amorphous InGaZnO4 generated with a cooling rate of 3 K/ps, O atom (bonded to 1 In and 3 Ga; to 1 In and 2 Ga without the defect; 2.88 Å from the defect) at interstitial H (charge -1; as a hydroxyl; nearest metals In at 2.3 Å, Ga at 2.5 Å, In at 2.5 Å, Ga at 2.8 Å and Zn at 3.0 Å) by LAK on r²SCAN geometries (remark: such values missed their lab check; a learned potential made the glass; metals trap two of the electrons, and in HSE06 such forms are almost never as stable as charge +1) => quadrupole coupling C_Q of ¹⁷O 1.71 MHz
amorphous mixed oxide of indium, gallium and zinc in the atomic proportions 4:2:3, O atom (bonded to 1 In, 1 Ga and 2 Zn; 3.80 Å from the defect) at interstitial H (charge +1; as a hydroxyl; nearest metals Ga at 2.5 Å, In at 2.5 Å, In at 2.6 Å, Ga at 2.7 Å and In at 2.8 Å) by LAK on r²SCAN geometries (remark: such values missed their lab check; a learned potential made the glass) => quadrupole coupling C_Q of ¹⁷O -2.40 MHz